Computed values

With r2SCAN, we obtain for La5Cu2Ga5 [C2/m] an interband ε2 at 3 eV of 10 and an interband ε2 at 5 eV of 7.4.

With r2SCAN, we obtain for CeNdN2 [R-3m] an interband ε2 at 0.5 eV of 43, an interband ε2 at 0.75 eV of 10, an interband ε2 at 1 eV of 4.7, an interband ε2 at 1.25 eV of 4.7, an interband ε2 at 1.5 eV of 4.8 and an interband ε2 at 2 eV of 8.5.

Calculations on CaPd2Cu3 [P6/mmm] with r2SCAN yield an interband ε2 at 0.5 eV of 43, an interband ε2 at 0.75 eV of 35, an interband ε2 at 1 eV of 30, an interband ε2 at 1.25 eV of 25, an interband ε2 at 1.5 eV of 18 and an interband ε2 at 2 eV of 12.

Calculations on Y2C [Cmcm] with r2SCAN yield an interband ε2 at 0.5 eV of 13, an interband ε2 at 0.75 eV of 14, an interband ε2 at 1 eV of 12, an interband ε2 at 1.25 eV of 14, an interband ε2 at 1.5 eV of 12 and an interband ε2 at 2 eV of 11.

Calculations on Ti2CuGa [P4/mmm] with r2SCAN yield an interband ε2 at 3 eV of 14 and an interband ε2 at 5 eV of 11.

With r2SCAN, we obtain for CaRhIr2Ga4 [R-3m] an interband ε2 at 0.5 eV of 51, an interband ε2 at 0.75 eV of 34, an interband ε2 at 1 eV of 25, an interband ε2 at 1.25 eV of 21, an interband ε2 at 1.5 eV of 20 and an interband ε2 at 2 eV of 22.

With r²SCAN+rVV10, we obtain for La4C2S [R-3m] an interband ε2 at 0.5 eV of 23, an interband ε2 at 0.75 eV of 16, an interband ε2 at 1 eV of 7.5, an interband ε2 at 1.25 eV of 6.0, an interband ε2 at 1.5 eV of 9.2 and an interband ε2 at 2 eV of 13.

With r2SCAN, we obtain for Mg2Ag2Al [C2/c] an interband ε2 at 3 eV of 10 and an interband ε2 at 5 eV of 2.1.

With r2SCAN, we obtain for Ag3Au4Ga2 [C2/m] an interband ε2 at 3 eV of 6.7 and an interband ε2 at 5 eV of 4.2.

Calculations on Ti4CuSi4 [C2/m] with r2SCAN yield an interband ε2 at 0.5 eV of 43, an interband ε2 at 0.75 eV of 45, an interband ε2 at 1 eV of 38, an interband ε2 at 1.25 eV of 31, an interband ε2 at 1.5 eV of 25 and an interband ε2 at 2 eV of 19.

Calculations on MoNi3Pd3 [P63/m] with r2SCAN yield an interband ε2 at 3 eV of 18 and an interband ε2 at 5 eV of 6.4.

With r2SCAN, we obtain for HfNb2Ru5B2 [Cmmm] an interband ε2 at 0.5 eV of 13, an interband ε2 at 0.75 eV of 8.3, an interband ε2 at 1 eV of 12, an interband ε2 at 1.25 eV of 19, an interband ε2 at 1.5 eV of 23 and an interband ε2 at 2 eV of 33.

With r2SCAN, we obtain for PtAl2 [Pnma] an interband ε2 at 3 eV of 13 and an interband ε2 at 5 eV of 9.0.

With r2SCAN, we obtain for MgPd2Te [P4/mmm] an interband ε2 at 3 eV of 13 and an interband ε2 at 5 eV of 5.6.

With r2SCAN, we obtain for Au5CdAl2 [Immm] an interband ε2 at 0.5 eV of 64, an interband ε2 at 0.75 eV of 43, an interband ε2 at 1 eV of 34, an interband ε2 at 1.25 eV of 31, an interband ε2 at 1.5 eV of 31 and an interband ε2 at 2 eV of 12.

With r2SCAN, we obtain for LaPdCuAu [R3m] an interband ε2 at 0.5 eV of 70, an interband ε2 at 0.75 eV of 51, an interband ε2 at 1 eV of 36, an interband ε2 at 1.25 eV of 24, an interband ε2 at 1.5 eV of 20 and an interband ε2 at 2 eV of 16.